Simulation summary

low-density a-InGaZnO4 (ρ = 4.75 g/cm³), Zn atom (bonded to 4 O at 1.94 to 2.04 Å), defect-free, quenched sample 7 / LAK on r2SCAN geometries (remark: such values missed their lab check; a learned potential made the glass) / QCC C_Q for Zn-67: 16.2 MHz